* ZrTa₇C₈ (P2/m), at 5 gigapascals: DFT (PBEsol) density of states within about 0.4 eV of the Fermi level 0.307 states/eV per atom
* Mn₄IrCo₆Si₆ (Im3̄m): DFT (PBE) net moment 0.8 μB/atom
* NiO, sheet: DFT (PBEsol) density of states within about 0.4 eV of the Fermi level 0.967 states/eV per atom, spin polarisation near the Fermi level -48.86 %, largest spin moment on one atom 0.836 μB
* Ta₂NbWC₃ (R3m), at 10 gigapascals: DFT (PBEsol) lattice constant a 3.073 Å, lattice constant c 29.59 Å, density 13.89 g/cm³, mean distance to the nearest neighbour 2.144 Å, mean distance from the W site to its 3 nearest neighbours 2.083 Å
* PtPdSi₂ (Pmn2₁), -3% (001) biaxial strain: DFT (PBE) volume 15 Å³/atom
* ZrS2, sheet, +4% uniaxial strain along a shortest lattice vector: DFT-LDA ionization energy 6.5 eV
* AlB₃N₂P₂ (Pmm2): GFN1-xTB (tight binding) volume 14 Å³/atom
* RhNi3CuAl5 (P4mm): SevenNet-0 (machine-learned potential) lowest optical phonon at the zone centre (negative if imaginary) 51.91 cm⁻¹